Calculated properties

Crystal & System & Functional & Remark & Bader charge of the reacting W atom at the transition state [e] & Bader charge of the reacting Si atom at the transition state [e] & Bader charge of the reacting H atom at the transition state [e] \\
\hline
clean (110) facet of W & reaction SiH3(NiPr2) → SiH2(NiPr2)* + H* (SiH3(NiPr2) = (diisopropylamino)silane) at a full inhibitor layer of butanethiol (bound by BuSH → C4H9S* + ½ H2; 6.1 per nm²), less one molecule per cell,, 1.48 nm² cell & r2SCAN+rVV10 & the reference layer relaxed to a lower form & 0.14 & 1.94 & -0.40 \\